We ran r2SCAN on MgSn3O4 (C2/m) and found that its direction-averaged hole mass m_h (harmonic mean) is 0.786 mₑ.